[PBE+D3(BJ)] BiSb5Se3Te6 (space group Cm, monoclinic), neutral interstitial Cu, 45-atom cell: calculated gap between the highest occupied and lowest unoccupied levels = 0.000 eV
[HSE06] ordered Rb0.5Na0.5HO (space group Pm, monoclinic), O-site N (5-fold site), under +1% of biaxial strain in the (001) plane (on the ordered crystal's own axes), 1 in 12: calculated gap between the highest occupied and lowest unoccupied levels = 2.912 eV, total spin magnetic moment of the cell = 1 μ_B, largest single-site spin moment (m_max) = 0.234 μ_B
[r²SCAN+rVV10] Mo4S5Se3 (space group P3m1), As substituting for S (site 3 of 5), 5% As: calculated gap between the highest occupied and lowest unoccupied levels = 0.000 eV
[GFN1-xTB (tight binding)] ordered Si2.5Ge0.5N4 (space group Pm, monoclinic), neutral Ge interstitial, 28-atom cell: calculated gap between the highest occupied and lowest unoccupied levels = 1.487 eV
[r²SCAN] NbP (space group I41md), neutral Nb-on-P antisite, under +1% of biaxial strain in the (001) plane, 36-atom cell: calculated gap between the highest occupied and lowest unoccupied levels = 0.000 eV
[GGA-PBEsol] CaLi3MnN3 (space group R-3, rhombohedral), Ca-site Sb, 1 in 4: calculated gap between the highest occupied and lowest unoccupied levels = 0.000 eV
[PBE+D3(BJ)] Be2GeLi2S (space group P4mm, tetragonal), neutral missing S atom, 24-atom cell: calculated gap between the highest occupied and lowest unoccupied levels = 0.000 eV
[GGA-PBE] Ga2Al2BP5 (space group Cm), neutral Ga vacancy (site 1 of 2), 30-atom cell: calculated gap between the highest occupied and lowest unoccupied levels = 0.000 eV
[PBE+D3(BJ)] ordered Hf0.75Ti0.25SSe (space group P3m1, trigonal), neutral missing Se atom (site 1 of 4), 48-atom cell (remark: doubtful: the moment doesn't fit the electron count, so bands are partly filled on this k-mesh): calculated gap between the highest occupied and lowest unoccupied levels = 0.000 eV
[GGA-PBEsol] CSi5Sn2 (space group Cmm2, orthorhombic), neutral missing Sn atom, 32-atom cell: calculated gap between the highest occupied and lowest unoccupied levels = 0.000 eV
[GGA-PBE] InAlAsBi (space group R3m), Ge substituting for As, 1 in 7: calculated gap between the highest occupied and lowest unoccupied levels = 0.000 eV
[GGA-PBEsol] rutile cobalt(II) fluoride, neutral missing F atom, 24-atom cell: calculated gap between the highest occupied and lowest unoccupied levels = 0.051 eV
[GGA-PBEsol] rock-salt lead selenide (space group Fm-3m, cubic), Pb-site Ag, 6.25% Ag: calculated gap between the highest occupied and lowest unoccupied levels = 0.000 eV
[HSE06@PBE] Cd2S2SeZn (space group P3m1, trigonal), neutral missing Se atom (site 2 of 2), 36-atom cell: calculated gap between the highest occupied and lowest unoccupied levels = 1.904 eV
[HSE06] As5Ga3In3Sb (space group P3m1, trigonal): calculated gap between the highest occupied and lowest unoccupied levels = 0.000 eV
[r²SCAN] spinel hafnium(IV) nitride, neutral Hf interstitial, 28-atom cell: calculated gap between the highest occupied and lowest unoccupied levels = 0.000 eV